DFT results

compound & symmetry & system & functional & remark & highest phonon wavenumber at q = 0 (without LO–TO splitting) [1/cm] \\
\hline
SrPtH$_{2}$ & R-3m, rhombohedral & - & PET-MAD-S 1.6 (machine-learned potential) & without LO-TO splitting & 2086 \\
NaGaAs & C2/m & at 6 GPa & HSE06 & without LO-TO splitting & 292 \\
MgScRh & I4mm, tetragonal & - & PBEsol & without LO-TO splitting & 313 \\
TiAuAl & P-6m2, hexagonal & - & EAM (force field) & doubtful: it relaxed to a cell whose proportions differ from the given one's by over 8%; without LO-TO splitting & 243 \\
LaInSi2 & P-3m1 & -4.5% biaxial strain in the (11-20) plane & PBEsol & without LO-TO splitting & 364 \\
ZrHfSe$_{2}$Te$_{2}$ & P2/m, monoclinic & - & rVV10 & without LO-TO splitting & 214 \\
Ca3Mg2Cu2As4 & P-3m1 & - & PBEsol & without LO-TO splitting & 303 \\
Y$_{6}$SnSiC$_{2}$ & Fm-3m, cubic & - & r²SCAN & without LO-TO splitting & 504 \\